Computed values

Formula & Symmetry & Case & Theory & Lowest optical phonon at the zone centre (negative if imaginary) [cm⁻¹] \\
\hline
InAlAsSb & R3m & - & SevenNet-l3i5 (machine-learned potential) & 45.22 \\
TaWAs$_2$ & Pmm2 & (100) biaxial strain, ε = -3.6% & r²SCAN & 74.23 \\
PbCdSn$_2$S$_4$ & C2/m & - & MACE-MPA-0 (machine-learned potential) & -55.85 \\
Al2CoCu & P4/mmm & +0.8% uniaxial strain along [110] & MACE-MPA-0 (machine-learned potential) & 129.0 \\
AgMgN & P6$_3$/mmc & - & PET-OMat-S (machine-learned potential) & -110.3 \\
ordered Ga$_{0.25}$Al$_{0.75}$N & P$\bar{4}$3m & at 4 GPa & CHGNet 0.3.0 (machine-learned potential) & 213.7 \\
Co$_4$PtSi$_{10}$ & C2/m & - & MACE-MPA-0 (machine-learned potential) & 67.11 \\
CoTe & P63/mmc & - & GGA-PBEsol & 107.9 \\